Simulation summary

amorphous indium zinc oxide with an atomic In:Zn ratio of 1:2, O atom (bonded to 1 In and 3 Zn; 3.15 Å from the defect) at an O vacancy holding two H (charge +2; as one H on metal and a hydroxyl; the missing O was bonded to 2 In and 1 Zn; nearest metals Zn at 1.9 Å, In at 2.0 Å, In at 2.0 Å, In at 3.2 Å and Zn at 3.9 Å) / HSE06 on r2SCAN geometries (remark: such values missed their lab check; a learned potential made the glass) / quadrupole coupling C_Q of ¹⁷O: 3.38 MHz